DFT results

| compound | case | functional | remark | result |
|---|---|---|---|---|
| bare θ-TaN(0001), ending in Ta | ordered monolayer of the phosphonic acid C12H27O3P (R-PO(OH)2 → RPO3H* + ½ H2, R = dodecyl), 3.36 molecules per nm², 1 per cell | r2SCAN+rVV10 on rev-vdW-DF2 geometries | this kind of calculation missed its lab check; such changes were mostly too negative; a packing that reacted further is lower, so the layer may not last | Φ_coated − Φ_uncoated -3.20 eV |
| uncoated beta-Ga2O3(010) | ordered monolayer of the sulfonic acid C8H18O3S (R-SO3H → RSO3* + H*, R = octyl, H* on a surface anion), grafting density 1.46 molecules/nm², 1 per simulation cell | r2SCAN+rVV10 on rev-vdW-DF2 geometries | this kind of calculation missed its lab check; such changes were mostly too negative | work function shift ΔΦ on coating (vacuum-level step, excluding band bending) -0.73 eV |